r²SCAN+rVV10 run on zinc-blende ZnTe(110)/tetragonal ZrO₂(100) junction finished: work of interfacial separation = 0.594 J m-2, shortest nearest-neighbor distance across the interface = 1.96 Å, interface dipole (ID) = 1.22 eV
r²SCAN+rVV10 with HSE06 band edges run on tetragonal Sr₄P₂O(101)/orthorhombic BaSiO₃(001) junction finished: band offset VBM(Sr₄P₂O) − VBM(BaSiO₃) = 4.01 eV, band offset CBM(Sr₄P₂O) − CBM(BaSiO₃) = -0.545 eV